First-principles data

MACE-MPA-0 (machine-learned potential) gives TaVPt₄Ni₂ (space group C222) a volume of 14 Å³ per atom. r²SCAN+SOC predicts that Mo₅B₂P (space group I4/mcm) has a volume of 12 Å³ per atom.